Relaxed structures from a DFT study of these cases:
- tricarbonyl(cycloheptatriene)molybdenum adsorbed on hydroxylated monoclinic ZrO2(-111), with 4.5 bridging OH per nm²
- the reaction O-H* + Mo(cht)(CO)3 → O-Mo(CO)3(cht·H)* (Mo(cht)(CO)3 = tricarbonyl(cycloheptatriene)molybdenum) on hydroxylated monoclinic ZrO2(-111), with 4.5 bridging OH per nm²
- the reaction Mo(cht)(CO)3 → Mo(cht)(CO)2* + CO (Mo(cht)(CO)3 = tricarbonyl(cycloheptatriene)molybdenum) on hydroxylated monoclinic ZrO2(-111), with 4.5 bridging OH per nm²

They can include metastable forms and reference structures, such as a clean host or a free molecule. Learned potentials proposed many of the starting structures, and made any amorphous part.

A slab (C10H20MoO81Zr36), relaxed in r2SCAN+rVV10 with the first 45 atoms held:
148
Lattice="11.9703 0 0 -4.9808 11.1149 0 0 0 32.5" pbc="T T F"
H 0.136 2.003 6.001
H 6.455 5.707 6.001
H 0.808 9.414 6
H 7.439 2.71 6.131
H 1.79 6.416 6.131
H -3.862 10.115 6.135
O -0.314 2.757 6.399
O 6.005 6.461 6.4
O 0.357 10.167 6.4
O 7.946 3.331 6.665
O 2.297 7.037 6.664
O -3.355 10.739 6.665
O 10.665 0.424 7.316
O 5.014 4.129 7.315
O -0.636 7.834 7.316
O 4.15 0.677 7.63
O 8.146 0.699 7.563
Zr 9.684 2.355 7.648
O -1.501 4.382 7.631
O 2.496 4.404 7.561
Zr 4.033 6.059 7.648
O -3.154 8.109 7.562
O 4.819 8.087 7.63
Zr -1.617 9.764 7.648
Zr 3.741 2.632 8.046
Zr -1.91 6.337 8.046
Zr 4.411 10.042 8.046
Zr 6.226 0.108 8.101
Zr 0.575 3.813 8.1
Zr 6.894 7.518 8.101
O 1.75 2.014 8.175
O 8.07 5.719 8.178
O 2.42 9.424 8.178
Zr 0.501 0.4 8.405
Zr 6.821 4.106 8.405
Zr 1.17 7.811 8.405
O 5.89 2.14 8.743
O 0.24 5.845 8.743
O 6.559 9.55 8.743
O -0.659 2.231 9.026
O 5.661 5.936 9.027
O 0.01 9.641 9.027
O 8.57 3.07 9.241
O 2.919 6.775 9.241
O -2.731 10.48 9.24
O 3.795 3.018 9.994
O -1.846 6.723 9.989
O 4.476 10.456 9.969
O 6.682 0.205 10.309
O 1.035 3.898 10.33
O 7.35 7.599 10.304
O 0.245 0.323 10.546
O 6.569 4.03 10.543
O 0.905 7.717 10.542
Zr 5.558 2.042 10.842
Zr 6.227 9.441 10.833
Zr -0.092 5.734 10.858
O 4.249 0.472 11.004
O -1.404 4.17 11.009
O 4.908 7.864 10.977
Zr 0.387 9.748 11.144
Zr -0.265 2.333 11.21
Zr 6.029 6.047 11.158
Zr 8.628 3.567 11.258
Zr 2.969 7.251 11.25
Zr -2.685 10.995 11.278
O 4.09 5.428 11.432
O -1.544 9.146 11.441
O 9.754 1.73 11.461
Zr 8.418 0.166 11.558
Zr 2.76 3.845 11.616
Zr -2.869 7.58 11.567
O 2.445 9.283 11.847
O 1.795 1.884 11.919
O 8.097 5.6 11.889
O 7.307 2.018 12.111
O 1.646 5.693 12.126
O -3.99 9.391 12.061
O 4.565 2.905 12.449
O 5.113 10.202 12.394
O -1.117 6.606 12.463
O -0.19 2.937 13.209
O 6.103 6.58 13.189
O 0.485 10.281 13.174
O 9.006 3.705 13.4
O 3.336 7.355 13.39
O -2.255 11.058 13.403
O 8.113 0.07 13.669
O 2.457 3.756 13.731
O -3.173 7.532 13.688
O 0.173 0.21 13.762
Zr 7.854 5.53 14.015
Zr 2.246 9.188 13.985
Zr 1.512 1.722 14.14
O 0.907 7.638 14.215
Zr 7.812 2.117 14.312
O 6.612 3.931 14.307
Zr 2.082 5.793 14.329
Zr -3.592 9.568 14.256
Zr 5.267 10.711 14.304
Zr 4.609 3.285 14.383
Zr -1.079 7.069 14.399
Zr -0.558 10.986 14.739
O 9.847 1.537 14.8
Zr -1.318 3.615 14.768
O 4.193 5.25 14.847
O 0.151 5.281 14.85
Zr 4.966 7.274 14.759
O 6.498 8.97 14.825
O 5.912 1.524 14.874
O -1.576 9.078 15.031
O 3.408 1.741 15.063
O -2.338 5.549 15.121
O 4.011 9.177 15.087
O 0.357 2.614 15.747
O 1.174 9.942 15.699
O 6.721 6.352 15.764
O -3.503 11.067 15.816
O 8.71 3.194 16.045
O 2.928 6.877 16.036
H 7.234 7.022 16.23
H 1.652 10.526 16.295
H 8.305 3.998 16.391
H 2.451 7.635 16.394
H 0.292 2.013 16.496
H -2.878 11.035 16.546
H 5.886 4.187 16.696
O 4.219 0.117 17.189
H 3.968 5.347 17.376
C 5.658 4.133 17.757
C 4.33 1.083 17.855
H 7.135 2.608 17.952
C 4.528 4.853 18.166
C 6.502 3.273 18.532
O 1.224 2.21 18.558
C 2.347 2.42 18.718
Mo 4.293 2.624 19.003
C 3.967 4.922 19.485
H 2.948 5.292 19.526
C 6.489 3.133 19.906
H 7.096 2.338 20.322
C 4.175 1.395 20.546
C 4.524 4.457 20.655
H 6.574 5.127 20.728
C 5.999 4.202 20.856
O 4.151 0.704 21.466
H 3.894 4.467 21.536
H 6.159 3.863 21.879

A slab (C10H20MoO81Zr36), relaxed in r2SCAN+rVV10 with the first 45 atoms held:
148
Lattice="11.9703 0 0 -4.9808 11.1149 0 0 0 32.5" pbc="T T F"
H 0.136 2.003 6.001
H 6.455 5.707 6.001
H 0.808 9.414 6
H 7.439 2.71 6.131
H 1.79 6.416 6.131
H -3.862 10.115 6.135
O -0.314 2.757 6.399
O 6.005 6.461 6.4
O 0.357 10.167 6.4
O 7.946 3.331 6.665
O 2.297 7.037 6.664
O -3.355 10.739 6.665
O 10.665 0.424 7.316
O 5.014 4.129 7.315
O -0.636 7.834 7.316
O 4.15 0.677 7.63
O 8.146 0.699 7.563
Zr 9.684 2.355 7.648
O -1.501 4.382 7.631
O 2.496 4.404 7.561
Zr 4.033 6.059 7.648
O -3.154 8.109 7.562
O 4.819 8.087 7.63
Zr -1.617 9.764 7.648
Zr 3.741 2.632 8.046
Zr -1.91 6.337 8.046
Zr 4.411 10.042 8.046
Zr 6.226 0.108 8.101
Zr 0.575 3.813 8.1
Zr 6.894 7.518 8.101
O 1.75 2.014 8.175
O 8.07 5.719 8.178
O 2.42 9.424 8.178
Zr 0.501 0.4 8.405
Zr 6.821 4.106 8.405
Zr 1.17 7.811 8.405
O 5.89 2.14 8.743
O 0.24 5.845 8.743
O 6.559 9.55 8.743
O -0.659 2.231 9.026
O 5.661 5.936 9.027
O 0.01 9.641 9.027
O 8.57 3.07 9.241
O 2.919 6.775 9.241
O -2.731 10.48 9.24
O 3.788 2.996 9.995
O -1.847 6.72 9.994
O 4.463 10.418 9.979
O 6.674 0.2 10.309
O 1.034 3.893 10.333
O 7.357 7.596 10.312
O 0.25 0.318 10.542
O 6.561 4.018 10.544
O 0.909 7.722 10.544
Zr 5.555 2.032 10.846
Zr 6.232 9.436 10.838
Zr -0.098 5.743 10.873
O 4.243 0.462 11.046
O -1.4 4.173 11.033
O 4.922 7.876 11.037
Zr -0.28 2.336 11.173
Zr 6.041 6.038 11.165
Zr 0.397 9.742 11.153
Zr 8.619 3.559 11.257
Zr 2.97 7.253 11.251
Zr -2.682 10.957 11.279
O 9.733 1.74 11.392
O 4.081 5.423 11.397
O -1.549 9.14 11.442
Zr 8.425 0.172 11.567
Zr 2.771 3.856 11.601
Zr -2.859 7.558 11.588
O 1.774 1.851 11.919
O 8.108 5.581 11.883
O 2.461 9.283 11.855
O 7.296 1.998 12.11
O 1.654 5.698 12.117
O -4.001 9.395 12.091
O 5.235 10.378 12.4
O 4.548 2.898 12.453
O -1.1 6.607 12.482
O -0.247 2.775 13.211
O 6.07 6.437 13.183
O 0.478 10.251 13.176
O 8.974 3.65 13.393
O 3.341 7.365 13.388
O -2.371 11.042 13.484
O 8.102 0.041 13.664
O 2.424 3.742 13.704
O -3.182 7.455 13.693
Zr 7.827 5.471 14.023
Zr 2.227 9.174 14.007
Zr 1.493 1.756 14.067
O 0.909 7.6 14.221
Zr 7.789 2.087 14.325
O 6.588 3.876 14.34
Zr 2.08 5.786 14.323
Zr -3.587 9.424 14.321
Zr 4.583 3.26 14.396
Zr 5.24 10.657 14.351
O 0.283 0.13 14.52
Zr -1.068 7.019 14.47
O 6.348 8.826 14.509
Zr -0.558 10.996 14.741
O 5.85 1.488 14.826
O 9.826 1.517 14.79
Zr -1.361 3.558 14.794
O 0.167 5.206 14.83
O 4.167 5.206 14.812
Zr 4.954 7.239 14.754
O -1.549 9.076 14.929
O 3.31 1.729 15.104
O -2.338 5.465 15.091
O 3.968 9.196 15.16
O 1.141 9.934 15.691
O 0.371 2.621 15.791
O 6.747 6.369 15.751
O 8.686 3.145 16.043
O 2.949 6.849 16.018
H 7.319 7.075 16.1
H 0.879 3.275 16.283
H 8.238 3.906 16.429
H 2.46 7.584 16.405
O -3.865 8.965 16.401
H 1.569 10.418 16.401
H 7.154 9.086 16.533
O -0.785 7.167 16.982
O -0.835 11.112 17.122
C -1.554 7.851 17.548
C -1.581 10.349 17.645
H 5.3 10.618 17.69
H 4.939 8.252 17.849
H 0.465 0.525 18.236
C 6.019 10.018 18.245
C 5.814 8.681 18.333
Mo -2.797 9.097 18.323
H 6.827 6.767 18.501
C -4.785 10.721 18.751
C 6.762 7.76 18.937
C -4.174 10.435 19.948
C -1.744 9.043 19.981
C 7.471 8.03 20.065
H 1.536 0.013 20.349
H 8.109 7.262 20.488
C 7.282 9.32 20.822
O -1.097 9.013 20.941
H 6.217 9.473 21.041
H -4.141 9.291 21.762

A slab (C10H20MoO81Zr36), relaxed in r2SCAN+rVV10 with the first 45 atoms held:
148
Lattice="11.9703 0 0 -4.9808 11.1149 0 0 0 32.5" pbc="T T F"
H 0.136 2.003 6.001
H 6.455 5.707 6.001
H 0.808 9.414 6
H 7.439 2.71 6.131
H 1.79 6.416 6.131
H -3.862 10.115 6.135
O -0.314 2.757 6.399
O 6.005 6.461 6.4
O 0.357 10.167 6.4
O 7.946 3.331 6.665
O 2.297 7.037 6.664
O -3.355 10.739 6.665
O 10.665 0.424 7.316
O 5.014 4.129 7.315
O -0.636 7.834 7.316
O 4.15 0.677 7.63
O 8.146 0.699 7.563
Zr 9.684 2.355 7.648
O -1.501 4.382 7.631
O 2.496 4.404 7.561
Zr 4.033 6.059 7.648
O -3.154 8.109 7.562
O 4.819 8.087 7.63
Zr -1.617 9.764 7.648
Zr 3.741 2.632 8.046
Zr -1.91 6.337 8.046
Zr 4.411 10.042 8.046
Zr 6.226 0.108 8.101
Zr 0.575 3.813 8.1
Zr 6.894 7.518 8.101
O 1.75 2.014 8.175
O 8.07 5.719 8.178
O 2.42 9.424 8.178
Zr 0.501 0.4 8.405
Zr 6.821 4.106 8.405
Zr 1.17 7.811 8.405
O 5.89 2.14 8.743
O 0.24 5.845 8.743
O 6.559 9.55 8.743
O -0.659 2.231 9.026
O 5.661 5.936 9.027
O 0.01 9.641 9.027
O 8.57 3.07 9.241
O 2.919 6.775 9.241
O -2.731 10.48 9.24
O 3.799 3.021 9.975
O -1.856 6.712 9.991
O 4.47 10.431 9.997
O 6.692 0.185 10.315
O 1.027 3.905 10.307
O 7.352 7.605 10.328
O 0.237 0.311 10.543
O 6.566 4.021 10.546
O 0.915 7.729 10.545
Zr 5.569 2.023 10.835
Zr -0.093 5.738 10.844
Zr 6.216 9.452 10.877
O 4.249 0.462 11.008
O -1.406 4.17 11.032
O 4.912 7.878 11.018
Zr -0.275 2.334 11.151
Zr 6.041 6.045 11.172
Zr 0.392 9.751 11.163
Zr -2.68 10.959 11.25
Zr 8.618 3.55 11.277
Zr 2.969 7.263 11.258
O 9.754 1.732 11.442
O 4.091 5.438 11.416
O -1.561 9.133 11.408
Zr 8.445 0.152 11.605
Zr 2.772 3.871 11.563
Zr -2.879 7.57 11.591
O 1.786 1.871 11.849
O 8.103 5.57 11.897
O 2.456 9.289 11.896
O 7.305 1.983 12.089
O 1.647 5.706 12.11
O -3.997 9.403 12.117
O 4.523 2.886 12.4
O -1.095 6.609 12.446
O 5.212 10.307 12.494
O -0.187 2.856 13.172
O 6.096 6.551 13.192
O 0.446 10.213 13.182
O 3.316 7.358 13.395
O -2.302 11.065 13.384
O 8.969 3.655 13.465
O 8.114 0.063 13.73
O 2.454 3.751 13.662
O -3.21 7.452 13.696
Zr 1.559 1.762 13.996
Zr 7.838 5.476 14.036
Zr 2.194 9.196 14.025
O 0.246 0.184 14.216
O 6.553 3.886 14.219
Zr 7.725 2.066 14.328
Zr 4.574 3.255 14.334
Zr 2.149 5.794 14.325
Zr -3.56 9.491 14.331
Zr -1.061 6.958 14.387
O 0.951 7.592 14.387
Zr 5.258 10.728 14.491
O 5.753 1.441 14.691
Zr -1.224 3.581 14.744
O 0.21 5.194 14.806
O 4.188 5.218 14.775
Zr 4.98 7.265 14.781
O -1.472 8.907 14.827
Zr -0.688 10.971 14.753
O 9.782 1.659 14.892
O 6.508 8.911 14.876
O 3.304 1.779 15.132
O -2.326 5.439 15.111
O 3.991 9.152 15.073
O 0.48 2.508 15.682
O 6.693 6.265 15.777
O 0.999 9.987 15.785
O -2.68 10.562 16.014
O 3.083 6.833 16.057
H 0.642 9.186 16.186
O 7.784 2.779 16.317
H 7.211 6.881 16.306
H 1.824 0.185 16.412
H 0.902 2.994 16.395
H 7.014 3.342 16.46
H 2.678 7.608 16.46
O 5.27 10.95 16.959
O -1.199 3.87 17.235
H 4.452 2.115 17.305
C 9.567 0.658 17.461
H 6.092 0.298 17.676
C 9.993 3.162 17.771
H 5.05 4.4 17.819
C 5.304 2.307 17.954
C 5.634 3.587 18.245
Mo 8.553 2.047 18.293
C 6.086 1.147 18.357
H 7.292 4.898 18.76
C 6.816 3.954 19.011
C 6.638 1 19.6
H 7.071 0.048 19.884
C 9.45 1.504 19.948
C 7.24 3.287 20.124
C 6.494 2.082 20.641
H 8.044 3.704 20.719
H 5.434 2.328 20.788
O 10.011 1.183 20.909
H 6.912 1.756 21.591

A slab (C10H20MoO81Zr36), relaxed in r2SCAN+rVV10 with the first 45 atoms held:
148
Lattice="11.9703 0 0 -4.9808 11.1149 0 0 0 32.5" pbc="T T F"
H 0.136 2.003 6.001
H 6.455 5.707 6.001
H 0.808 9.414 6
H 7.439 2.71 6.131
H 1.79 6.416 6.131
H -3.862 10.115 6.135
O -0.314 2.757 6.399
O 6.005 6.461 6.4
O 0.357 10.167 6.4
O 7.946 3.331 6.665
O 2.297 7.037 6.664
O -3.355 10.739 6.665
O 10.665 0.424 7.316
O 5.014 4.129 7.315
O -0.636 7.834 7.316
O 4.15 0.677 7.63
O 8.146 0.699 7.563
Zr 9.684 2.355 7.648
O -1.501 4.382 7.631
O 2.496 4.404 7.561
Zr 4.033 6.059 7.648
O -3.154 8.109 7.562
O 4.819 8.087 7.63
Zr -1.617 9.764 7.648
Zr 3.741 2.632 8.046
Zr -1.91 6.337 8.046
Zr 4.411 10.042 8.046
Zr 6.226 0.108 8.101
Zr 0.575 3.813 8.1
Zr 6.894 7.518 8.101
O 1.75 2.014 8.175
O 8.07 5.719 8.178
O 2.42 9.424 8.178
Zr 0.501 0.4 8.405
Zr 6.821 4.106 8.405
Zr 1.17 7.811 8.405
O 5.89 2.14 8.743
O 0.24 5.845 8.743
O 6.559 9.55 8.743
O -0.659 2.231 9.026
O 5.661 5.936 9.027
O 0.01 9.641 9.027
O 8.57 3.07 9.241
O 2.919 6.775 9.241
O -2.731 10.48 9.24
O 3.798 3.01 9.99
O -1.852 6.718 9.986
O 4.468 10.43 9.983
O 6.683 0.201 10.322
O 1.036 3.899 10.318
O 7.353 7.602 10.312
O 0.242 0.317 10.547
O 6.563 4.021 10.543
O 0.908 7.723 10.548
Zr 5.561 2.033 10.846
Zr -0.087 5.736 10.846
Zr 6.231 9.44 10.839
O 4.247 0.465 11.019
O -1.403 4.168 11.01
O 4.913 7.872 11.006
Zr -0.28 2.339 11.173
Zr 6.034 6.045 11.161
Zr 0.383 9.755 11.187
Zr 8.623 3.558 11.259
Zr 2.965 7.259 11.259
Zr -2.68 10.969 11.27
O 9.744 1.728 11.425
O 4.091 5.431 11.415
O -1.558 9.136 11.425
Zr 8.423 0.161 11.578
Zr 2.776 3.864 11.587
Zr -2.875 7.571 11.576
O 1.782 1.876 11.888
O 8.096 5.582 11.881
O 2.445 9.284 11.873
O 7.304 2.005 12.118
O 1.652 5.694 12.112
O -3.998 9.401 12.095
O 4.555 2.898 12.443
O -1.117 6.585 12.439
O 5.191 10.274 12.427
O -0.221 2.85 13.198
O 6.094 6.54 13.19
O 0.434 10.239 13.222
O 8.993 3.669 13.399
O 3.349 7.35 13.395
O -2.287 11.066 13.412
O 8.094 0.049 13.676
O 2.458 3.757 13.689
O -3.198 7.469 13.683
Zr 1.532 1.773 14.03
Zr 7.854 5.495 14.012
Zr 2.2 9.189 14.009
O 0.251 0.172 14.159
O 0.938 7.576 14.224
Zr 7.773 2.088 14.321
O 6.599 3.9 14.317
Zr 2.106 5.781 14.334
Zr -3.548 9.502 14.312
Zr 4.601 3.253 14.386
Zr -1.05 6.979 14.378
Zr 5.264 10.676 14.359
O 9.822 1.512 14.789
Zr -1.335 3.55 14.785
O 4.195 5.218 14.849
Zr 4.972 7.257 14.765
O 5.854 1.502 14.861
O 0.183 5.209 14.862
O -1.469 8.931 14.854
O 6.505 8.91 14.858
Zr -0.68 10.939 14.864
O 3.321 1.765 15.116
O -2.329 5.478 15.119
O 3.997 9.169 15.106
O 0.368 2.523 15.722
O 1.115 9.91 15.73
O 6.732 6.316 15.757
O -2.784 10.549 16.018
O 8.7 3.155 16.052
O 2.971 6.853 16.05
H 7.239 6.995 16.216
H 1.728 0.166 16.433
H 8.317 3.972 16.392
H 2.504 7.619 16.406
H 1.569 10.458 16.375
H 0.789 2.832 16.532
H 6.13 4.195 16.78
O 4.564 0.366 17.318
H 4.277 5.492 17.377
C 5.919 4.239 17.843
C 4.559 1.32 17.99
H 7.324 2.668 18.151
C 4.824 5.039 18.199
O 1.435 2.815 18.387
C 2.557 2.855 18.676
C 6.718 3.395 18.683
Mo 4.463 2.894 19.12
C 4.256 5.214 19.505
H 3.257 5.64 19.509
C 6.686 3.333 20.061
H 7.248 2.531 20.525
C 4.147 1.729 20.696
C 4.766 4.77 20.705
H 6.841 5.353 20.807
C 6.222 4.459 20.954
O 4.001 1.085 21.637
H 4.12 4.856 21.571
H 6.342 4.156 21.993

A slab (C10H20MoO81Zr36), relaxed in r2SCAN+rVV10 with the first 45 atoms held:
148
Lattice="11.9703 0 0 -4.9808 11.1149 0 0 0 32.5" pbc="T T F"
H 0.136 2.003 6.001
H 6.455 5.707 6.001
H 0.808 9.414 6
H 7.439 2.71 6.131
H 1.79 6.416 6.131
H -3.862 10.115 6.135
O -0.314 2.757 6.399
O 6.005 6.461 6.4
O 0.357 10.167 6.4
O 7.946 3.331 6.665
O 2.297 7.037 6.664
O -3.355 10.739 6.665
O 10.665 0.424 7.316
O 5.014 4.129 7.315
O -0.636 7.834 7.316
O 4.15 0.677 7.63
O 8.146 0.699 7.563
Zr 9.684 2.355 7.648
O -1.501 4.382 7.631
O 2.496 4.404 7.561
Zr 4.033 6.059 7.648
O -3.154 8.109 7.562
O 4.819 8.087 7.63
Zr -1.617 9.764 7.648
Zr 3.741 2.632 8.046
Zr -1.91 6.337 8.046
Zr 4.411 10.042 8.046
Zr 6.226 0.108 8.101
Zr 0.575 3.813 8.1
Zr 6.894 7.518 8.101
O 1.75 2.014 8.175
O 8.07 5.719 8.178
O 2.42 9.424 8.178
Zr 0.501 0.4 8.405
Zr 6.821 4.106 8.405
Zr 1.17 7.811 8.405
O 5.89 2.14 8.743
O 0.24 5.845 8.743
O 6.559 9.55 8.743
O -0.659 2.231 9.026
O 5.661 5.936 9.027
O 0.01 9.641 9.027
O 8.57 3.07 9.241
O 2.919 6.775 9.241
O -2.731 10.48 9.24
O 3.793 3.008 9.979
O -1.862 6.701 9.995
O 4.473 10.425 9.994
O 6.687 0.186 10.313
O 1.024 3.905 10.308
O 7.354 7.598 10.334
O 0.24 0.312 10.543
O 6.57 4.023 10.542
O 0.91 7.723 10.543
Zr 5.563 2.026 10.838
Zr -0.095 5.737 10.846
Zr 6.221 9.449 10.874
O 4.252 0.466 11.036
O -1.407 4.167 11.046
O 4.919 7.878 11.033
Zr -0.272 2.332 11.153
Zr 6.04 6.041 11.174
Zr 0.391 9.743 11.165
Zr 8.618 3.548 11.279
Zr 2.968 7.264 11.257
Zr -2.68 10.958 11.251
O 9.752 1.731 11.442
O 4.083 5.445 11.392
O -1.569 9.128 11.397
Zr 8.442 0.148 11.589
Zr 2.775 3.877 11.567
Zr -2.879 7.561 11.601
O 1.792 1.873 11.855
O 8.094 5.557 11.919
O 2.458 9.286 11.883
O 7.3 1.985 12.091
O 1.646 5.703 12.11
O -3.996 9.403 12.117
O 4.566 2.967 12.4
O -1.102 6.603 12.453
O 5.22 10.312 12.483
O -0.191 2.842 13.176
O 6.073 6.481 13.211
O 0.42 10.143 13.183
O 3.324 7.354 13.393
O -2.309 11.07 13.388
O 8.93 3.633 13.484
O 8.119 0.046 13.694
O 2.452 3.746 13.664
O -3.226 7.447 13.704
Zr 1.558 1.764 14.007
Zr 2.177 9.176 14.023
Zr 7.814 5.462 14.067
O 0.239 0.191 14.22
Zr 7.715 2.015 14.322
Zr 2.139 5.792 14.325
O 0.938 7.581 14.34
Zr -3.57 9.492 14.323
Zr 4.571 3.247 14.351
Zr -1.068 6.966 14.396
O 5.68 1.417 14.51
O 6.603 3.836 14.519
Zr 5.252 10.724 14.472
Zr -1.227 3.586 14.741
O 0.2 5.193 14.825
O 4.176 5.222 14.79
Zr 4.959 7.263 14.794
O -1.483 8.912 14.812
O 6.487 8.912 14.831
Zr -0.696 10.945 14.754
O 9.752 1.667 14.929
O -2.34 5.434 15.104
O 3.982 9.169 15.09
O 3.3 1.786 15.159
O 0.473 2.524 15.691
O 6.691 6.327 15.791
O 1.096 10.076 15.752
O 3.036 6.85 16.043
O -2.702 10.554 16.017
H 1.668 10.781 16.101
H 7.199 6.982 16.282
H 1.789 0.174 16.405
O 7.438 1.564 16.402
H 0.901 3.01 16.4
H 2.587 7.61 16.431
H 6.489 1.691 16.537
O 5.528 10.87 16.979
O -1.497 3.706 17.121
C 9.74 0.441 17.546
C 9.73 2.942 17.646
H 4.671 3.294 17.671
H 4.254 0.937 17.84
C 5.373 2.679 18.231
H 6.843 4.268 18.219
C 5.137 1.347 18.325
Mo 8.508 1.697 18.323
H 1.125 10.526 18.505
C 6.554 3.357 18.736
C 6.061 0.408 18.937
C 7.155 3.065 19.938
C 9.562 1.629 19.981
C 6.775 0.668 20.063
H 7.895 3.746 20.34
H 2.416 11.004 20.49
C 6.614 1.965 20.815
O 10.21 1.584 20.939
H 5.552 2.143 21.032
H 7.159 1.927 21.756

A slab (C10H20MoO81Zr36), relaxed in r2SCAN+rVV10 with the first 45 atoms held:
148
Lattice="11.9703 0 0 -4.9808 11.1149 0 0 0 32.5" pbc="T T F"
H 0.136 2.003 6.001
H 6.455 5.707 6.001
H 0.808 9.414 6
H 7.439 2.71 6.131
H 1.79 6.416 6.131
H -3.862 10.115 6.135
O -0.314 2.757 6.399
O 6.005 6.461 6.4
O 0.357 10.167 6.4
O 7.946 3.331 6.665
O 2.297 7.037 6.664
O -3.355 10.739 6.665
O 10.665 0.424 7.316
O 5.014 4.129 7.315
O -0.636 7.834 7.316
O 4.15 0.677 7.63
O 8.146 0.699 7.563
Zr 9.684 2.355 7.648
O -1.501 4.382 7.631
O 2.496 4.404 7.561
Zr 4.033 6.059 7.648
O -3.154 8.109 7.562
O 4.819 8.087 7.63
Zr -1.617 9.764 7.648
Zr 3.741 2.632 8.046
Zr -1.91 6.337 8.046
Zr 4.411 10.042 8.046
Zr 6.226 0.108 8.101
Zr 0.575 3.813 8.1
Zr 6.894 7.518 8.101
O 1.75 2.014 8.175
O 8.07 5.719 8.178
O 2.42 9.424 8.178
Zr 0.501 0.4 8.405
Zr 6.821 4.106 8.405
Zr 1.17 7.811 8.405
O 5.89 2.14 8.743
O 0.24 5.845 8.743
O 6.559 9.55 8.743
O -0.659 2.231 9.026
O 5.661 5.936 9.027
O 0.01 9.641 9.027
O 8.57 3.07 9.241
O 2.919 6.775 9.241
O -2.731 10.48 9.24
O 3.797 3.014 9.993
O -1.851 6.718 9.987
O 4.468 10.427 9.987
O 6.682 0.199 10.319
O 1.041 3.9 10.322
O 7.354 7.606 10.314
O 0.243 0.316 10.546
O 6.562 4.021 10.547
O 0.911 7.722 10.545
Zr -0.086 5.732 10.845
Zr 6.229 9.442 10.845
Zr 5.554 2.037 10.859
O 4.243 0.464 11.013
O -1.403 4.17 11.005
O 4.914 7.875 11.006
Zr -0.28 2.343 11.17
Zr 6.038 6.046 11.168
Zr 0.388 9.75 11.159
Zr 8.62 3.558 11.26
Zr 2.97 7.262 11.258
Zr -2.683 10.963 11.261
O 9.745 1.728 11.42
O 4.093 5.433 11.42
O -1.559 9.135 11.419
Zr 8.425 0.163 11.583
Zr 2.787 3.859 11.602
Zr -2.877 7.569 11.581
O 1.78 1.872 11.889
O 8.098 5.583 11.881
O 2.445 9.289 11.874
O 7.307 1.996 12.112
O 1.655 5.696 12.118
O -4.003 9.402 12.108
O -1.109 6.586 12.441
O 5.207 10.29 12.444
O 4.54 2.881 12.466
O -0.222 2.849 13.191
O 6.105 6.557 13.189
O 0.442 10.242 13.184
O 8.998 3.67 13.389
O 3.339 7.38 13.387
O -2.312 11.054 13.398
O 8.098 0.047 13.69
O 2.439 3.749 13.714
O -3.198 7.466 13.688
Zr 1.526 1.778 14.019
Zr 7.845 5.485 14.019
Zr 2.201 9.188 14.011
O 0.258 0.184 14.247
O 6.589 3.881 14.245
Zr 7.765 2.086 14.325
Zr 2.113 5.796 14.318
O 0.935 7.591 14.251
Zr -3.548 9.491 14.327
Zr 4.601 3.269 14.436
Zr -1.052 6.974 14.379
Zr 5.259 10.679 14.384
O 4.185 5.25 14.742
O 5.852 1.457 14.825
O 9.841 1.532 14.783
Zr -1.354 3.548 14.78
Zr 4.968 7.252 14.775
O -1.471 8.932 14.847
Zr -0.668 10.951 14.756
O 0.192 5.205 14.883
O 6.507 8.909 14.873
O 3.322 1.734 15.108
O -2.327 5.48 15.113
O 3.99 9.168 15.111
O 0.397 2.57 15.769
O 6.709 6.271 15.759
O 1.052 9.948 15.759
O 8.647 3.172 16.019
O 3 6.843 16.032
O -2.749 10.549 16.058
H 0.906 3.255 16.217
H 1.593 10.612 16.202
H 7.219 6.908 16.27
H 1.714 0.193 16.356
H 8.194 3.932 16.402
H 2.552 7.61 16.408
O 5.035 3.368 16.897
O 8.174 0.513 17.295
C 5.278 2.573 17.715
H -1.752 10.847 17.937
C 7.304 0.842 17.984
H 0.109 9.467 18.165
C -1.161 11.01 18.835
C -0.053 10.164 18.981
Mo 5.735 1.271 19.088
H 2.758 1.71 19.182
C 3.467 1.028 19.641
H 1.874 9.659 19.745
C 6.732 2.702 20.033
C 0.972 10.213 19.985
O 7.29 3.518 20.622
C 4.034 1.406 20.842
C 0.99 10.997 21.118
H 3.748 2.374 21.235
H 1.917 11.022 21.679
C 4.741 0.455 21.779
H -0.915 10.77 22.107
H 5.045 1.002 22.67
